DFT results

DFT-r2SCAN gives CaMnSiS4 (space group I-4) an atomic volume of 22 Å³ per atom.

r2SCAN+U predicts that Ba7Ca2Mn5O20 (space group C2) has a mass density of 5.40 g/cm³ and a ΔE vs. competing phases of -10 meV atom⁻¹.

DFT-r2SCAN gives Rb$_{2}$AuAl$_{5}$Sb$_{6}$ (space group P$\bar{4}$m2, No. 115) a mass density of 4.56 g/cm³, a ΔE vs. competing phases of 126 meV atom⁻¹, an atomisation energy per atom of 3.00 eV atom⁻¹ and a total DOS at the Fermi energy of 0.15 per eV per atom.

DFT-r2SCAN predicts that the (100) surface of TeO2 (space group Fdd2) has a valence band maximum below the vacuum level of 5.7 eV.

r2SCAN+U predicts that Pt$_{2}$TiO$_{6}$ (space group Pnma, No. 62) has a formation energy of -1.5 eV atom⁻¹.

DFT-r2SCAN predicts that BaSrMgMoO$_{6}$ (space group F$\bar{4}$3m, No. 216) has a formation energy of -2.9 eV atom⁻¹.

r2SCAN+rVV10 predicts that NaInSe$_{2}$ (space group R$\bar{3}$m, No. 166) has a formation energy of -1.0 eV atom⁻¹.

r2SCAN+rVV10 gives AgScS$_{2}$ (space group P$\bar{3}$m1, No. 164) (element: Ag) a lowest phonon frequency ω$_{min}$ across Γ (acoustic modes excluded) and the cell-doubling q-points in vdW-inclusive r2SCAN of 33 cm^-1.

DFT-HSE06 predicts that KBaBiUO$_{7}$ (space group Imma, No. 74) has a calculated band-gap energy of 2.7 eV.

DFT-r2SCAN predicts that CdIn (space group R$\bar{3}$m, No. 166) has an atomic volume of 24 Å³ per atom.

DFT-r2SCAN predicts that marcasite-type RuP2 (space group Pnnm) has a mass density of 6.19 g/cm³, a ΔE vs. competing phases of -76 meV atom⁻¹ and an atomisation energy per atom of 5.05 eV atom⁻¹. When RuP2 (Pnnm) is measured, the density is 6.256 g/cm³ (loellingite, 298 K).

Boltzmann equation in PET-MAD, on a structure that the potential relaxed and DFT didn't gives NaAuO$_{2}$ (space group C2/m, No. 12) (temperature: 300) a κ$_{C}$/(κ$_{P}$ + κ$_{C}$) at 300 K (phonon BTE, ML potential) of 1.20 %, a 4-phonon scattering normalised by total scattering for heat-transporting modes at 300 K (phonon Boltzmann equation, MLFF) of 10.9 %, a phonon MFP at 50% of cumulative κ$_{L}$ at 300 K from the Boltzmann transport equation with an MLIP of 35.1 nm, a MLIP lattice thermal conductivity in the a direction at 300 K from the phonon BTE of 3.17 W/m-K, a lattice thermal conductivity along the b axis at 300 K from the Boltzmann transport equation with a machine-learning potential of 37.76 W/m-K and a κ$_{ph}$ ∥ c (300 K, BTE, ML potential) of 5.11 W/m-K.

derived from Eliashberg theory (on r2SCAN's linear response, with PBEsol's spin-orbit correction) predicts that HfNb$_{4}$N (space group P4/nmm, No. 129) (spin-orbit: if heavy) has a depairing current density J$_{d}$ of the defect-free crystal of 142 MA/cm².

r2SCAN+rVV10 predicts that SrCuAsF (space group P4/nmm) has an atomic volume of 18 Å³ per atom.

DFT-HSE06 gives ZnGa$_{4}$ON$_{4}$ (space group R3m, No. 160) a smallest HSE06 direct gap between the first and second conduction bands near the band edge (up to 5 eV) of 1.73 eV.

DFT-r2SCAN gives Hf2ON2 (space group P-3c1) a bulk modulus B of 221 GPa.

DFT-r2SCAN predicts that ZnSi2O5 (space group Pnnm) has an optical permittivity ε$_{opt}$ of 2.94, a frequency of the lowest-lying optic mode at the zone centre of -146 cm^-1 and a maximum phonon frequency ω$_{max}$ at Γ (with NAC) of 1229 cm^-1.

r2SCAN+U predicts that Cs$_{3}$NiO$_{3}$ (space group C2/m, No. 12) has a mass density of 5.20 g/cm³ and a ΔE vs. competing phases of 9 meV atom⁻¹.

DFT-PBEsol gives CaCu$_{5}$ (space group P6/mmm, No. 191) a magnetization M of 0.0 μ_B/atom.

DFT-r2SCAN predicts that Mg5Fe(CO3)6 (space group P-3) has a mass density of 3.18 g/cm³, a ΔE vs. competing phases of 4 meV atom⁻¹ and an atomisation energy per atom of 5.75 eV atom⁻¹.

GW (G₀W₀@r2SCAN) predicts that Ca$_{2}$Mg$_{2}$(CN$_{2}$)N$_{2}$ (space group P6$_{3}$/mmc, No. 194) has a calculated band-gap energy of 4.7 eV.

r2SCAN+rVV10 predicts that MgAl$_{2}$As$_{2}$Se (space group Imm2, No. 44) has a shear modulus of 31 GPa and a Young's modulus of 81 GPa.

r2SCAN+rVV10, harmonic predicts that Ga$_{5}$P$_{3}$Se$_{3}$ (space group Pmc2$_{1}$, No. 26) has a minimum optical phonon frequency at q = 0 (r2SCAN, imaginary given as negative) of 57 cm^-1, a highest zone-centre mode frequency from r²SCAN, neglecting LO–TO splitting of 386 cm^-1, a lowest phonon frequency at cell-doubling wave vectors from r2SCAN (negative values denote imaginary modes) of 29 cm^-1, a r2SCAN imaginary soft-mode frequency (most negative value, 0 if none) of 0 cm^-1, a maximum phonon frequency (r2SCAN) of 393 cm^-1 and a mean phonon wavenumber at the r²SCAN level of 210 cm^-1.

r2SCAN+rVV10 predicts that Hf$_{2}$As$_{3}$ (space group P4/nmm, No. 129) has a formation energy of -1.0 eV atom⁻¹.